## CCHCHCCHCHC adsorbed on Rh(211)
rev-vdW-DF2 results
Bader charge on the adsorbate (net): -0.91 e
change in work function due to adsorption of one adsorbate per 1.07 nm²: -0.64 eV
highest adsorbate normal-mode frequency (harmonic approximation): 3020 cm⁻¹

## GaMe3 adsorbed on Si(100)-(2×1), with one Cl on each dimer atom, coverage 0.85 per nm², intact
r2SCAN+rVV10 results
remark: at best metastable, as a reacted form is lower in r2SCAN+rVV10
Bader charge on the adsorbate (net, positive for electron loss): 0.00 e
adsorption-induced vacuum level shift: 0.09 eV

## PF3 adsorbed on I-precovered Ru(0001) with 2.5 I atoms per nm², A = 1.59 nm²
rev-vdW-DF2 results
remark: the layer rearranges into a lower form than its reference; the search may have missed a lower arrangement of the layer
Bader charge on the adsorbate (net): -0.13 e
ΔΦ_ads: 0.15 eV
highest adsorbate normal-mode frequency (harmonic approximation): 790 cm⁻¹

## benzotriazole adsorbed on amorphous SiO2 with 2.1 OSiMe3 and 2.1 OH per nm², adsorbed without dissociation, 0.69/nm²
r2SCAN+rVV10 results
remark: distant slab atoms move, so it may depend on the cell's size; one small patch, and a learned potential made the glass; the surface is metastable, as it has a lower form
Bader charge on the adsorbate (net, positive for electron loss): 0.00 e
adsorption-induced vacuum level shift: 0.11 eV

## SiCH2CHCH2 surface species on a CoSi2(111) slab with silicon termination
rev-vdW-DF2 results
Bader charge on the adsorbate (net): 0.34 e
change in work function due to adsorption of one adsorbate per 1.12 nm²: -0.65 eV
highest adsorbate normal-mode frequency (harmonic approximation): 3136 cm⁻¹

## SiCl4 adsorbed on the Ir(111)(2×2)-O surface with O in fcc hollows at 1/4 ML, adsorbed without dissociation, 0.98/nm²
r2SCAN+rVV10 results
remark: at best metastable, as a reacted form is lower in r2SCAN+rVV10
Bader charge on the adsorbate (net, positive for electron loss): 0.07 e
change in work function on adsorption (ΔΦ): -0.55 eV

## SiCl2 on amorphous Al2O3 with 7.2 OH/nm², adsorbed without dissociation, 0.90/nm²
r2SCAN+rVV10 results
remark: one small patch, and a learned potential made the glass; the surface is metastable, as it has a lower form; at best metastable, as a reacted form is lower in r2SCAN+rVV10; a bond of the surface opens
Bader charge on the adsorbate (net, positive for electron loss): 0.04 e
adsorption-induced vacuum level shift: 0.78 eV

## acac adsorbed on Al-terminated θ-CuAl2(001) precovered with 10.9 O per nm², 1.46 nm² cell, acac: acetylacetonate
rev-vdW-DF2 results
remark: the surface itself rearranges; the layer has a lower arrangement that the search missed; may include a further rebuilding of the surface
Bader charge on the adsorbate (net): -0.95 e
ΔΦ_ads: -1.05 eV
highest adsorbate normal-mode frequency (harmonic approximation): 3120 cm⁻¹

## AlMe3 adsorbed on aminated monoclinic HfO2(001), with 3.8 bridging NH2 and 3.8 bridging OH per nm², adsorbed without dissociation, 0.95/nm²
r2SCAN+rVV10 results
remark: the surface is metastable, as it has a lower form
Bader charge on the adsorbate (net, positive for electron loss): 0.04 e
adsorption-induced vacuum level shift: 0.89 eV

## SiHOC(CH3)(CHC(CH3)(O)) adsorbed on Ni/Si-terminated NiSi(010) (axes b < a < c)
rev-vdW-DF2 results
Bader charge on the adsorbate (net): -1.64 e
change in work function due to adsorption of one adsorbate per 1.16 nm²: -0.73 eV
highest adsorbate normal-mode frequency (harmonic approximation): 3041 cm⁻¹

## MeNCH2 adsorbed on bare Cu(111), adsorbed without dissociation, 1.14/nm²
r2SCAN+rVV10 results
Bader charge on the adsorbate (net, positive for electron loss): 0.04 e
change in work function on adsorption (ΔΦ): -1.30 eV

## Mo(CO)6 adsorbed on O-precovered Mo(110) with 11.4 O atoms per nm², A = 1.75 nm²
rev-vdW-DF2 results
remark: the layer rearranges into a higher form than its reference, and a lower one may exist; the layer has a lower arrangement that the search missed
Bader charge on the adsorbate (net): -2.06 e
ΔΦ_ads: -0.10 eV
highest adsorbate normal-mode frequency (harmonic approximation): 2054 cm⁻¹

## SiF3 adsorbed on Co/Si-terminated CoSi(100)
rev-vdW-DF2 results
Bader charge on the adsorbate (net): -0.12 e
change in work function due to adsorption of one adsorbate per 1.17 nm²: 0.89 eV
highest adsorbate normal-mode frequency (harmonic approximation): 850 cm⁻¹

## AsH3 on the bare RuAl(110) surface, adsorbed without dissociation, 1.00/nm²
r2SCAN+rVV10 results
remark: at best metastable, as a reacted form is lower in r2SCAN+rVV10
Bader charge on the adsorbate (net, positive for electron loss): 0.12 e
change in work function on adsorption (ΔΦ): -0.49 eV

## Hf(NH3)F4(ads) on HfN(100) with Hf/N termination
rev-vdW-DF2 results
remark: the program warned about an electronic state
Bader charge on the adsorbate (net): -0.67 e
change in work function due to adsorption of one adsorbate per 1.03 nm²: -1.02 eV
highest adsorbate normal-mode frequency (harmonic approximation): 3444 cm⁻¹

## B2H6 on bare TiO2 anatase (101), adsorbed without dissociation, 0.86/nm²
r2SCAN+rVV10 results
Bader charge on the adsorbate (net, positive for electron loss): 0.03 e
adsorption-induced vacuum level shift: -0.29 eV

## Mo2N(001) slab (β phase, Mo/N termination) with MoO2NBr adsorbed
rev-vdW-DF2 results
Bader charge on the adsorbate (net): -1.92 e
change in work function due to adsorption of one adsorbate per 1.08 nm²: 0.79 eV
highest adsorbate normal-mode frequency (harmonic approximation): 751 cm⁻¹

## HCO on a C54 TiSi2(131) surface terminated by both Si and Ti atoms (indexed with a < b < c)
rev-vdW-DF2 results
Bader charge on the adsorbate (net): -1.46 e
change in work function due to adsorption of one adsorbate per 1.11 nm²: 0.24 eV
highest adsorbate normal-mode frequency (harmonic approximation): 2578 cm⁻¹

## CHCHCO adsorbed on Co(0001)
rev-vdW-DF2 results
Bader charge on the adsorbate (net): -1.01 e
change in work function due to adsorption of one adsorbate per 0.85 nm²: -0.25 eV
highest adsorbate normal-mode frequency (harmonic approximation): 3009 cm⁻¹